Calculated properties

1. MgInBi (F-43m), neutral In_Mg defect, pure-element reservoirs, 24-atom supercell: MACE-MPA-0+D3(BJ) (machine-learned potential) defect formation energy 0.49 eV
2. CaIn5O8 (F-43m), neutral V_Ca defect, pure-element reservoirs, 56-atom supercell: r²SCAN+D3(BJ)-ATM (remark: doubtful) defect formation energy 4.83 eV
3. YRhAu2 (P4/mmm), neutral V_Rh defect, pure-element reservoirs, 32-atom supercell: DFT (PBEsol) defect formation energy 1.49 eV
4. In8PAs7 (Pm), neutral V_As defect (site 5 of 7), pure-element reservoirs, 32-atom supercell: SevenNet-0 (machine-learned potential) defect formation energy 1.61 eV
5. Ta2W3 (R-3m), neutral V_W defect (next to 4 Ta and 4 W), supercell size: 35 atoms, chemical potential limit: Ta-rich: DFT-LDA (remark: doubtful: it includes the strain energy of another functional's geometry) defect formation energy 4.40 eV
6. YCu2As2 (P-3m1), neutral V_As defect, pure-element reservoirs, 30-atom supercell: HSE06 hybrid DFT (remark: doubtful: it includes the strain energy of another functional's geometry) defect formation energy 1.55 eV
7. Th3Sb4 (I-43d), neutral H_i defect, supercell size: 28 atoms, chemical potential limit: Sb-rich: HSE06 hybrid DFT (remark: doubtful: it includes the strain energy of another functional's geometry) defect formation energy 0.77 eV
8. V3Pd2 (I4/mmm), neutral C interstitial, 25-atom cell, from the pure elements: DFT (PBEsol) defect formation energy -0.15 eV
9. BaPd4Bi2 (P4_2/mnm), neutral V_Bi defect, pure-element reservoirs, 28-atom supercell: HSE06 hybrid DFT (remark: doubtful: it includes the strain energy of another functional's geometry) defect formation energy 1.37 eV
10. Y3AlN (Cmcm), neutral V_Y defect (14-fold site), pure-element reservoirs, 30-atom supercell: DFT-LDA (remark: doubtful: it includes the strain energy of another functional's geometry) defect formation energy 3.32 eV
11. Ti2Fe2IrRhAl2 (P-4m2), neutral V_Ir defect, pure-element reservoirs, 32-atom supercell: DFT-LDA (remark: doubtful: it includes the strain energy of another functional's geometry) defect formation energy 3.74 eV
12. NpCuPO (P4/nmm), neutral V_Np defect, pure-element reservoirs, 32-atom supercell: DFT-LDA defect formation energy 4.04 eV
13. HfPdIn2 (P4/mmm), neutral Hf interstitial, 32-atom cell, from the pure elements: WC (remark: doubtful: it includes the strain energy of another functional's geometry) defect formation energy 3.89 eV
14. Ta4Mo3Ir (Pmmm), neutral V_Ir defect, pure-element reservoirs, 32-atom supercell: DFT (PBEsol) defect formation energy 3.42 eV
15. Au3In4Sn2 (I-4m2), neutral C_i defect, pure-element reservoirs, 45-atom supercell: PET-MAD-S 1.6 (machine-learned potential) defect formation energy 3.52 eV
16. PtAu15 (P-6m2), neutral Pt-on-Au antisite (site 5 of 5), 32-atom cell, Pt-rich: r2SCAN meta-GGA defect formation energy 0.13 eV